Task: estimate the DFT-PBEsol result for Fe3Pd4Ni in I4/mmm.
Answer: total magnetic moment per atom 1.4 μB/atom

Task: estimate the DFT-PBEsol result for hexagonal CoPdNi2 in P-6m2.
Answer: total magnetic moment per atom 0.8 μB/atom

Task: estimate the DFT (LDA) result for a trigonal Co5Pd(10-10) slab in P-3m1 (6.6 Å film).
Answer: total magnetic moment per atom 1.5 μB/atom

Task: estimate the DFT-r2SCAN result for monoclinic Nb2TiVS6O2 in C2/m.
Answer: total magnetic moment per atom 0.2 μB/atom

Q: What does DFT-HSE06 give for orthorhombic RuCo2Cu4Au2 in Immm?
A: The total magnetic moment per atom is 0.7 μB/atom.

Q: What does optPBE-vdW give for a tetragonal CoNi2Zn(110) slab in P4/mmm (3.6 Å film)?
A: The total magnetic moment per atom is 0.7 μB/atom.

Task: estimate the rVV10+SOC result for GdSI in Pmmn.
Answer: total magnetic moment per atom 2.3 μB/atom

Task: estimate the AM05 result for a (0001)-oriented film of Li2NiO2 (about 10 Å thick, with Ag for the outermost Li).
Answer: total magnetic moment per atom 0.3 μB/atom

Task: estimate the DFT-r2SCAN result for the (010) facet of monoclinic iron(II) pyrophosphate (Fe2P2O7) in P2_1/c (4.9 Å film).
Answer: total magnetic moment per atom 0.7 μB/atom

Q: What does DFT (LDA) give for the (100) surface of Mn3Fe4 in C2/m (8.0 Å film)?
A: The total magnetic moment per atom is 1.8 μB/atom.

Task: estimate the DFT-HSE06 result for a (001)-oriented film of Co2Ni (about 10 Å thick ({100} on the underlying cubic axes), with Ru for the outermost Co).
Answer: total magnetic moment per atom 1.6 μB/atom

Task: estimate the DFT (LDA) result for a (001)-oriented film of Ti2Rh3 (about 8 Å thick, with Co for the outermost Rh).
Answer: total magnetic moment per atom 0.0 μB/atom

Task: estimate the GAM result for a trigonal BaIrSbO6(11-20) slab in P312 (10.6 Å film).
Answer: total magnetic moment per atom 0.1 μB/atom

Q: What does DFT-PBEsol give for a (11-20) film of FePt2Au (about 8 Å thick, with Ag for the outermost Au)?
A: The total magnetic moment per atom is 0.9 μB/atom.

Q: What does r2SCAN+rVV10 give for orthorhombic TaV3Pt8Ni4 in I222?
A: The total magnetic moment per atom is 0.1 μB/atom.

Q: What does MS-PBEl give for a 2D slab of monoclinic MoTlOCl4 in C2 (1 layer)?
A: The total magnetic moment per atom is 0.1 μB/atom.